Computed values

| crystal | space group | case | method | result |
|---|---|---|---|---|
| hexagonal silicon nitride | P6$_{3}$/m | isostructural with β-Si$_{3}$N$_{4}$, under isotropic in-plane tensile strain parallel to (10-10), unconstrained in the perpendicular direction | DFT (r2SCAN) | ε$_{⊥}$ at biaxial strain ε$_{∥}$ = 0.8% -0.6 %; ε$_{⊥}$ at biaxial strain ε$_{∥}$ = 2% -1.4 %; ε$_{⊥}$ at biaxial strain ε$_{∥}$ = 4% -2.8 %; ε$_{⊥}$ at biaxial strain ε$_{∥}$ = 6% -4.2 %; ε$_{⊥}$ at biaxial strain ε$_{∥}$ = 8% -5.6 %; ε$_{⊥}$ at biaxial strain ε$_{∥}$ = 10% -7.0 % |
| cubic silicon | Fd-3m | pure shear stress on the (001) plane in the [100] direction | DFT (r2SCAN) | strain perpendicular to the slip plane at a shear strain of 1.4% 0.0 %; strain perpendicular to the slip plane at a shear strain of 3.5% 0.1 %; strain perpendicular to the slip plane at a shear strain of 7% 0.3 %; strain perpendicular to the slip plane at a shear strain of 10.5% 0.7 %; strain perpendicular to the slip plane at a shear strain of 14% 1.1 %; strain perpendicular to the slip plane at a shear strain of 17.5% 1.4 % |